First-principles data

formula; symmetry; case; theory; remark; result
tetragonal Sr2Cu2ZnO2Se2; No. 139; free holes; HSE06+SOC; -; "Seebeck coefficient at 900 K (doping 1e+18 per cm³) 710 μV/K; Seebeck coefficient at 900 K (doping 1e+19 per cm³) 512 μV/K; Seebeck coefficient at 900 K (doping 1e+20 per cm³) 318 μV/K; Seebeck coefficient at 900 K (doping 1e+21 per cm³) 142 μV/K"
orthorhombic SrSbF5; No. 57; free holes; r²SCAN+SOC; -; "Seebeck coefficient at 900 K (doping 1e+18 per cm³) 796 μV/K; Seebeck coefficient at 900 K (doping 1e+19 per cm³) 598 μV/K; Seebeck coefficient at 900 K (doping 1e+20 per cm³) 400 μV/K; Seebeck coefficient at 900 K (doping 1e+21 per cm³) 210 μV/K"
hexagonal WMoSeS3; No. 187; -; r²SCAN; -; "powder d 9.55 pm/V; largest d with pump and harmonic polarised alike 13.8 pm/V; Miller ratio 0.008 pm/V"
rhombohedral Ni3S2; -; -; r²SCAN; -; "highest mode slope 5.2 cm-1/GPa; highest mode Gruneisen parameter 2.00; least Gruneisen parameter of modes from 50 cm-1 1.23; bulk modulus 138 GPa"
rhombohedral magnesium sulfide MgS; No. 160; at 300 K; r²SCAN; -; "frequency below which heat is carried in 100 nm grains (50%) 120 cm-1; frequency below which heat is carried in 100 nm grains (90%) 221 cm-1"
KZn2(BO3)Cl2; R32; -; r²SCAN; -; "elastic constant (C11) 95.8 GPa; elastic constant (C12) 38.4 GPa; elastic constant (C13) 19.5 GPa; elastic constant (C33) 28.4 GPa; elastic constant (C44) 7.0 GPa; elastic constant (C14) 3.2 GPa"
trigonal BaAlGeH; No. 156; at 300 K; r²SCAN; -; "lattice thermal conductivity (a) 9.4 W/(m K); lattice thermal conductivity (b) 9.4 W/(m K); lattice thermal conductivity (c) 6.5 W/(m K)"
full-Heusler YPd2Sb; -; electrons in the conduction band; r²SCAN+SOC; The undoped crystal's own electrons and holes change the coefficient by 10 μV/K or more up to 10²¹ per cm³ at 300 K, up to 10²¹ at 600 K and up to 10²¹ at 900 K, and the second set's often at heavier doping and lower temperature too. Those values hang on the overlap, and on giving electrons and holes the same relaxation time. HSE06 gives these bands no gap; "Seebeck coefficient at 900 K (doping 1e+18 per cm³) -15 μV/K; Seebeck coefficient at 900 K (doping 1e+19 per cm³) -15 μV/K; Seebeck coefficient at 900 K (doping 1e+20 per cm³) -15 μV/K; Seebeck coefficient at 900 K (doping 1e+21 per cm³) -14 μV/K"